Crystal & System & Theory & Remark & XPS chemical shift ΔE$_b$ of the In 3d level relative to its mean in the defect-free film [eV] \\
\hline
indium zinc oxide (amorphous, 5 In per 1 Zn) & In atom (neighbours O at 2.11, 2.12, 2.17, 2.24 and 2.39 Å; H at 1.81 Å; nearest metal In at 3.29 Å; 1.81 Å from the defect) at interstitial H (charge -1; as H on metal; nearest metals In at 1.8 Å, In at 2.1 Å, In at 2.8 Å, In at 3.1 Å and In at 3.2 Å) & HSE06 ΔSCF on r2SCAN geometries & not checked against measurements; a learned potential made the glass; usually not the lowest form at this charge; without the cell's charged background, about 0.2 eV higher per unit of positive charge & -0.39 \\